SevenNet-0 (machine-learned potential) run on tetragonal tin cadmium sulfide (Sn4CdS5) (No. 119) finished: formation energy from the elements = -0.3 eV per atom